DFT results

[HSE06 hybrid DFT] O interstitial defect near the interface between SiO₂ and the underlying Si₃N₄, host a-Si₃N₄, depth from interface 1: 2.4 Å, bonded neighbors: 2 Si at q = 0, 2 Si at q = -2 (remark: one site in one model; shallow levels aren't counted): stable charge with the Fermi level at the VBM of amorphous Si3N4 = 0.00 e, stable charge with the Fermi level at the CBM of amorphous Si3N4 = -2 e